Calculations on the (001) Li₃Zn₄VS₈ surface in P4̄ with r2SCAN meta-GGA yield a surface energy of 0.44 J/m2.
With r2SCAN meta-GGA, we obtain for the (110) W₂Si surface in P4₂/mnm a surface energy of 2.27 J/m2.
Calculations on the (010) surface of Ra2P2S6 in P21/c with r2SCAN+rVV10 yield a surface energy of 0.40 J/m2.
With r2SCAN meta-GGA, we obtain for the (101) MgPdSe₂ surface in P4₂/mmc a surface energy of 0.44 J/m2.
With r2SCAN+rVV10, we obtain for the (110) SiTe₂ surface in Ibam a surface energy of 0.14 J/m2.
Calculations on the (101̄1) BaSrCaTeO₆ surface in R3 with r2SCAN meta-GGA yield a surface energy of 1.22 J/m2.
Calculations on the (112̄0) ZnTiN₂ surface in P3m1 with r2SCAN+rVV10 yield a surface energy of 1.72 J/m2.
With r2SCAN meta-GGA, we obtain for the (0001) K₈Gd₈O₁₃N₃H₃ surface in R3̄m (remark: may be polar) a surface energy of 0.96 J/m2.
Calculations on the (011̄2) Sc₂ZrWRu₄ surface in R3̄m with DFT-LDA yield a surface energy of 2.71 J/m2.
Calculations on the (01-11) surface of CeZr6Sn16TcO48 in P3 with r2SCAN meta-GGA (remark: may be polar) yield a surface energy of 1.19 J/m2.
With r2SCAN meta-GGA, we obtain for the (112̄0) Hf₂Zr₆N surface in P3̄m1 a surface energy of 1.88 J/m2.
Calculations on the (011̄) BaHf₁₅O₃₁ surface in P1 with r2SCAN meta-GGA yield a surface energy of 1.15 J/m2.
Calculations on the (101̄1) ordered Hf₂IrPdSnSb₀.₅As₀.₅ surface in R3m with r2SCAN meta-GGA (remark: may be polar) yield a surface energy of 1.91 J/m2.
With r2SCAN meta-GGA, we obtain for the (012) surface of Pt2Zn in Pnma a surface energy of 1.71 J/m2.
Calculations on the (21-31) surface of Nb2WC3 in P-62m with r2SCAN meta-GGA yield a surface energy of 2.72 J/m2.
With r2SCAN meta-GGA, we obtain for the (100) surface of BaV2WO6 in Amm2 a surface energy of 1.09 J/m2.
With r2SCAN meta-GGA, we obtain for the (123̄2) ordered W₀.₈₇₅Mo₀.₁₂₅ surface in R3̄m a surface energy of 3.64 J/m2.
With r2SCAN+rVV10, we obtain for the (110) LaI₂F surface in I4/m a surface energy of 0.07 J/m2.
With r2SCAN meta-GGA, we obtain for the (110) surface of RaBa3O4 in Pm-3m a surface energy of 0.55 J/m2.
With r2SCAN+rVV10, we obtain for the (110) Cd₇Sb₂Te₄ surface in C2/c (remark: perhaps lowered by a distortion) a surface energy of 0.42 J/m2.
Calculations on the (001) Ba₂P₂S₆ surface in P1̄ with r2SCAN+rVV10 yield a surface energy of 0.32 J/m2.
Calculations on the (022̄1) Nb₅WOs₂ surface in R3̄m with r2SCAN meta-GGA yield a surface energy of 3.12 J/m2.
Calculations on the (110) Ti₄Cu₂O surface in Fd3̄m with r2SCAN meta-GGA yield a surface energy of 2.18 J/m2.
Calculations on the (011̄3) Lu₂C surface in P3̄m1 with r2SCAN meta-GGA yield a surface energy of 1.13 J/m2.